First-principles data

We ran rev-vdW-DF2 on MoO(HCl)(NH)Cl2 adsorbed on the Mo/N-terminated (001) surface of β-Mo2N (remark: some starts fell apart, so it may be short-lived) and found that its Mo-N bond length within the adsorbate is 1.89 Å, its N-H bond length within the adsorbate is 1.02 Å and its Mo-O bond length within the adsorbate is 1.89 Å.